monoclinic Mo15 Se19 Sn3 (space group P2_1/m) / DFT-r2SCAN / cell volume per atom: 23 A^3/atom
monoclinic Bi3 Na1 Se5 (space group C2/m) / r²SCAN+rVV10 / cell volume per atom: 28 A^3/atom
Ca3Cu4 (space group Cmcm) / DFT-r2SCAN / cell volume per atom: 21 A^3/atom
cubic Ga16 Pd7 Zr6 (space group Fm-3m) / DFT-r2SCAN / cell volume per atom: 17 A^3/atom
cubic As4 Si3 (space group P-43m) / r²SCAN+rVV10 / cell volume per atom: 21 A^3/atom
tetragonal Co4 Fe1 Ni4 (space group I4/mmm) / DFT-r2SCAN / cell volume per atom: 11 A^3/atom
tetragonal Hf2 P1 Zr1 (space group P4_2/n) / DFT-r2SCAN / cell volume per atom: 19 A^3/atom
tetragonal As2 Ca1 Pd4 (space group P4_2/mnm) / DFT-r2SCAN / cell volume per atom: 17 A^3/atom